Simulation summary

1. SiHMe3 adsorbed on bare AlN(10-10), coverage 1.08 per nm², intact: r2SCAN+rVV10 (remark: at best metastable, as a reacted form is lower in r2SCAN+rVV10) deformation energy of the substrate 0.06 eV, deformation energy of the adsorbate 0.11 eV, interaction energy between the distorted adsorbate and distorted surface -1.22 eV, E_ads,nl (nonlocal dispersion part of the adsorption energy) -0.33 eV
2. a free-standing (100) film of 8 cation layers cut from anatase (I41/amd) TiO2, 2×1 cell, with 4 × (O replaced by 2 F) on each face per 72 Å² cell: r2SCAN+rVV10 (remark: not checked against measurements; the k-mesh can miss a band edge) E_vac − E_VBM averaged over both surfaces 9.70 eV, Eea averaged over the two sides 6.97 eV, computed band gap Eg (counting any surface states) 2.73 eV
3. Rh (Fm-3m, no. 225), substitutional In dopant (InRh): RPBE + defect scattering theory Δρ0/c in the dilute limit 3.22 μΩ cm per at.%
4. a 4-atom Ag cluster on bare GaN(10-10), unreacted with the surface: rev-vdW-DF2 (remark: the same calculation in r2SCAN+rVV10 missed its lab check) energy of the heaped or upright form less the flat-lying form 0.31 eV
5. hexafluoroacetylacetone (enol) adsorbed on bare α-MoO3(010), coverage 0.77 per nm², intact: r2SCAN+rVV10 adsorbate charge state from Bader charge analysis (net charge, electron gain negative) 0.00 e, adsorbate-induced shift of the vacuum level -0.07 eV
6. HCl adsorbed on hydroxylated β-Ga2O3(010), with 5.8 terminal OH and 5.8 bridging OH per nm², coverage 0.73 per nm², intact: r2SCAN+rVV10 (remark: at best metastable, as a reacted form is lower in r2SCAN+rVV10) length of the shortest Cl-H···O H-bond, measured from the adsorbate H atom to the acceptor 1.44 Å, largest Cl-H bond length change upon adsorption 0.121 Å
7. 2-atom cobalt cluster on the (111) surface of silicon, each top Si atom capped by one H, lowest form found, including any reaction with the surface: r2SCAN+rVV10 (remark: this method missed its lab check; it reacts with the surface, and a lower structure may well be missing) per-atom atomisation energy of the adsorbed cluster into gas-phase atoms, leaving the clean slab 3.14 eV
8. gas-phase dissociative ionization e⁻ + Si(NMe2)(OMe)3 → Si(OMe)3 + NMe2⁺ + 2 e⁻: r2SCAN-D4//ωB97X-D3(BJ) (remark: not checked against measurements; a ground state's spin is unsure; the ion is taken intact, though it has a lower isomer) thermodynamic energy threshold E_thr at 0 K 12.61 eV
9. Cp(ads) → cyclo[CCHCHCHCH](ads) + H(ads) on IrAl(110) (Al/Ir termination): harmonic transition-state theory on optB88-vdW//rev-vdW-DF2 (remark: the same calculation in rev-vdW-DF2 missed its lab check on barriers) log10(kf/s⁻¹) at 200 °C 4.7, log10(kf/s⁻¹) at 300 °C 6.3, log10(kf/s⁻¹) at 400 °C 7.3, log₁₀(k_−1/s⁻¹), reverse step, per site with θ = 1 for each reacting adsorbate, T = 300 °C 7.7
10. low quartz (SiO2), Al–As defect pair (AlSi–AsSi), charge -1, spin 1/2, about C1 symmetry, nucleus: O with 1 As at 1.69 Å and 1 Al at 1.75 Å, 1.69 Å from the atom with the most spin: r2SCAN on HSE06 geometries (remark: this charge is never the stable one) ¹⁷O CQ -7.67 MHz, integrated spin magnetization in the atom's Voronoi volume 0.059 electrons
11. Cu2O(100) with 5.6 bridging OH/nm² (model of native copper oxide), reaction Ru(cymene)(chd) → C16H21Ru* + H* (by C-H scission; Ru(cymene)(chd) = (1,3-cyclohexadiene)(p-cymene)ruthenium), 1.43 nm² cell: optB88-vdW//r2SCAN+rVV10 (remark: not checked against measurements) reaction energy from the separated reactants to the adsorbed products 0.10 eV
12. free pair of neutral strontium and lead atoms, lowest electronic state found, relative to the separate atoms: scalar-relativistic CCSD(T) (remark: not checked against measurements; lacks spin-orbit coupling, which matters here) interaction energy at a separation of 1.8 Å 15.21 eV, interaction energy at a separation of 2 Å 7.754 eV, interaction energy at a separation of 2.2 Å 3.940 eV, interaction energy at a separation of 2.4 Å 1.642 eV, interaction energy at a separation of 2.6 Å 0.179 eV, interaction energy at a separation of 2.8 Å -0.579 eV